Compound & Case & Method & Remark & Result \\
\hline
AlN (wurtzite), B content 4.17% of cation sites & single-domain (0001) epitaxial film, +1% biaxial strain, alloy modeled by one Al46B2N48 SQS & r2SCAN+rVV10 & not checked against measurements & elastic constant C11 395 GPa; elastic constant C12 127 GPa; elastic constant C13 109 GPa; elastic constant C33 363 GPa; elastic constant C44 128 GPa \\
polar orthorhombic (Pca21) HfO2 with Y on 6.25% of the cation sites, Sc on 6.25% of the cation sites and compensating vacancies on 3.12% of the O sites & stress-free, one quasi-random Hf28Y2Sc2O62 cell, single domain, axis 1 the long one and 3 along the polarization as counted from fluorite & DFT-HSE06 & not checked against measurements & elastic constant C11 354 GPa; elastic constant C22 390 GPa; elastic constant C33 399 GPa; elastic constant C23 129 GPa; elastic constant C13 108 GPa; elastic constant C12 138 GPa \\
Pca2₁ ZrO2 with 12.5% Sn on the cation sites & σ = 0, Zr28Sn4O64 SQS (one configuration), monodomain, direction 1 = longest axis, direction 3 = +P defined from the fluorite structure & DFT-PBEsol & not checked against measurements & elastic constant C11 279 GPa; elastic constant C22 358 GPa; elastic constant C33 342 GPa; elastic constant C23 110 GPa; elastic constant C13 67 GPa; elastic constant C12 109 GPa \\
O-substituted wurtzite AlN (anion-site fraction 6.25%) with compensating cation vacancies (cation-site fraction 2.08%) & no applied stress or strain, Al47N45O3 cell, mono-domain & DFT (LDA) & not checked against measurements & elastic constant C11 378 GPa; elastic constant C12 138 GPa; elastic constant C13 110 GPa; elastic constant C33 351 GPa; elastic constant C44 111 GPa \\
wurtzite AlN co-doped with Ca (16.7% of cation sites) and Ta (8.33% of cation sites) & no applied stress, one SQS realization with cell contents Al36Ca8Ta4N48, uniformly poled (one domain) & DFT-r2SCAN & not checked against measurements & elastic constant C11 288 GPa; elastic constant C12 123 GPa; elastic constant C13 110 GPa; elastic constant C33 250 GPa; elastic constant C44 84 GPa \\
wurtzite AlN co-doped with Ga (12.5% of cation sites) and Lu (12.5% of cation sites) & no applied stress, one SQS realization with cell contents Al36Ga6Lu6N48, uniformly poled (one domain) & DFT-HSE06 & not checked against measurements & elastic constant C11 342 GPa; elastic constant C12 138 GPa; elastic constant C13 119 GPa; elastic constant C33 309 GPa; elastic constant C44 102 GPa \\
AlN (wurtzite, P6_3mc) & (0001) film, +3% biaxial strain, single-domain & DFT-PBEsol & not checked against measurements & elastic constant C11 328 GPa; elastic constant C12 96 GPa; elastic constant C13 105 GPa; elastic constant C33 264 GPa; elastic constant C44 121 GPa \\
polar orthorhombic (Pca21) ZrO2 with La on 6.25% of the cation sites and Ta on 6.25% of the cation sites & σ = 0, Zr28La2Ta2O64 SQS (one configuration), monodomain, direction 1 = longest axis, direction 3 = +P defined from the fluorite structure & DFT-PBEsol & not checked against measurements & elastic constant C11 335 GPa; elastic constant C22 364 GPa; elastic constant C33 344 GPa; elastic constant C23 127 GPa; elastic constant C13 107 GPa; elastic constant C12 139 GPa \\
HfO2 in the polar orthorhombic Pca2_1 structure with Ce replacing 12.5% of the cations, the dopants filling adjacent (001) cation planes of the polar phase in turn & no applied stress, Hf28Ce4O64 model cell, single-domain crystal, axis convention: 1 the longest axis, 3 parallel to P on the fluorite-referenced branch & DFT-PBEsol & not checked against measurements & elastic constant C11 360 GPa; elastic constant C22 387 GPa; elastic constant C33 375 GPa; elastic constant C23 136 GPa; elastic constant C13 119 GPa; elastic constant C12 151 GPa \\
wurtzite AlN co-doped with Ca (33.3% of cation sites) and V (16.7% of cation sites) & no applied stress, one SQS realization with cell contents Al24Ca16V8N48, uniformly poled (one domain) & DFT (LDA) & not checked against measurements & elastic constant C11 171 GPa; elastic constant C12 73 GPa; elastic constant C13 94 GPa; elastic constant C33 186 GPa; elastic constant C44 38 GPa \\
wurtzite AlN with Y on 16.7% of the cation sites & (0001) film at -2% biaxial strain, one quasi-random Al40Y8N48 cell, single domain & DFT-r2SCAN & not checked against measurements & elastic constant C11 338 GPa; elastic constant C12 157 GPa; elastic constant C13 123 GPa; elastic constant C33 329 GPa; elastic constant C44 85 GPa \\
AlN (wurtzite), B content 8.33% of cation sites & single-domain (0001) epitaxial film, -2% biaxial strain, alloy modeled by one Al44B4N48 SQS & DFT-r2SCAN & not checked against measurements & elastic constant C11 467 GPa; elastic constant C12 174 GPa; elastic constant C13 114 GPa; elastic constant C33 445 GPa; elastic constant C44 121 GPa \\
wurtzite AlN co-doped with Ca (12.5% of cation sites) and Zr (12.5% of cation sites) & no applied stress, one SQS realization with cell contents Al36Ca6Zr6N48, uniformly poled (one domain) & DFT-HSE06 & not checked against measurements & elastic constant C11 298 GPa; elastic constant C12 138 GPa; elastic constant C13 117 GPa; elastic constant C33 237 GPa; elastic constant C44 94 GPa \\
Al-substituted polar orthorhombic HfO2 with Al on 6.25% of cation sites, having compensating vacancies on 1.56% and uncompensated vacancies on 1.56% of its O sites & σ = 0, Hf30Al2O62 SQS (one configuration), monodomain, direction 1 = longest axis, direction 3 = +P defined from the fluorite structure & DFT-HSE06 & not checked against measurements & elastic constant C11 326 GPa; elastic constant C22 396 GPa; elastic constant C33 400 GPa; elastic constant C23 129 GPa; elastic constant C13 91 GPa; elastic constant C12 124 GPa \\
Pca2₁ HfO2 with 6.25% Ti on the cation sites & biaxially strained (-2%) (001) film, one Hf30Ti2O64 special quasi-random supercell, monodomain state, direction 1 the long axis and direction 3 the polar axis, with P measured from fluorite & DFT (LDA) & not checked against measurements & elastic constant C11 491 GPa; elastic constant C22 425 GPa; elastic constant C33 437 GPa; elastic constant C23 161 GPa; elastic constant C13 157 GPa; elastic constant C12 217 GPa \\
wurtzite AlN co-doped with Zn (16.7% of cation sites) and Hf (16.7% of cation sites) & single-domain (0001) epitaxial film, -2% biaxial strain, alloy modeled by one Al32Zn8Hf8N48 SQS & DFT-r2SCAN & not checked against measurements & elastic constant C11 341 GPa; elastic constant C12 158 GPa; elastic constant C13 125 GPa; elastic constant C33 312 GPa; elastic constant C44 85 GPa \\